DFT results

RbCrP2SeS6 (C2) was studied in r²SCAN+rVV10, where its centre of gravity of the occupied Se 4p states with respect to the top of the valence band equals -2.61 eV, its sulfur 3p occupation number per atom equals 4.6 and its centre of gravity of the occupied S 3p states with respect to the top of the valence band equals -2.43 eV.